Simulation summary

Crystal; Case; Functional; Remark; E_f of the added H vs. H2 at 0 K (uncorrected) [eV]
shorted FeCAP made of (001)-oriented Pca21 Hf0.5Zr0.5O2 and Mo(110) electrodes; 8 cation planes, ordered alloy, bcc Mo strained to fit, abrupt single-domain slab, polarization taken from cubic fluorite, bottom to top, H interstitial sitting between cation planes 7 and 8 from the bottom, one per 79 Å², neutral cell; PBEsol with a finer k-mesh on r2SCAN+rVV10 geometries; not checked against measurements; 0.06